Compound, Symmetry, System, Method, Isomer shift against Ir metal (Ir) [mm/s]
Ir₂La₃RhSn₃, "P-62m, no. 189", Mössbauer signal from 193Ir nuclei, r2SCAN meta-GGA, 1.07
CaIrRh, "Imma, no. 74", Mössbauer signal from 193Ir nuclei, r2SCAN meta-GGA, 1.67
IrPt₃Rh₄, "C2/m, no. 12", Mössbauer signal from 193Ir nuclei, r2SCAN meta-GGA, 0.25
Cu₄IrZn₃, "Immm, no. 71", Mössbauer signal from 193Ir nuclei, r2SCAN meta-GGA, -0.80
Cl₂F₄IrK, "P4₂/mcm, no. 132", Mössbauer signal from 193Ir nuclei, r2SCAN meta-GGA, -0.25
Cr₂IrMnN, "Pmm2, no. 25", Mössbauer signal from 193Ir nuclei, r2SCAN meta-GGA, 0.69
Au₅Ba₁₂Ir₂, "C2/m, no. 12", Mössbauer signal from 193Ir nuclei, r2SCAN meta-GGA, 3.23
IrNiTaZn, "F-43m, no. 216", Mössbauer signal from 193Ir nuclei, r2SCAN meta-GGA, 1.36
Ca₃CuIr, "Pmmn, no. 59", Mössbauer signal from 193Ir nuclei, r2SCAN meta-GGA, 2.06
IrAg2Zn5, I4/mmm, 193Ir Mössbauer spectrum, r2SCAN meta-GGA, -0.56
GaIrPdSnSr, "P4/nmm, no. 129", Mössbauer signal from 193Ir nuclei, r2SCAN meta-GGA, -0.35
CrHgIrO₆, "C2, no. 5", Mössbauer signal from 193Ir nuclei, r2SCAN meta-GGA, 0.57
HfIrNi, "P6₃/mmc, no. 194", Mössbauer signal from 193Ir nuclei, r2SCAN meta-GGA, 0.98
IrAuZn2, I4/mmm, 193Ir Mössbauer spectrum, r2SCAN meta-GGA, -1.01
IrPSr₂, "P2₁/m, no. 11", Mössbauer signal from 193Ir nuclei, r2SCAN+rVV10, 1.03
IrSc₃Zn₂, "Cmmm, no. 65", Mössbauer signal from 193Ir nuclei, r2SCAN meta-GGA, 1.75